First-principles data

formula  case  functional  new-bond Al–F Wiberg index
first intermediate in the aqueous cleavage of the Al-O bond of Al(OH)2(H2O)-OSi(OH)3 (a cluster model of a silicate of Al) by two HF  3 further explicit waters, etchant at 1 mol/L, its parts already together, a path on which the metal first binds the new group; at this point: with the bond whole and a new group other than water on the metal  ωB97M-V/SMD//B3LYP-D4  0.48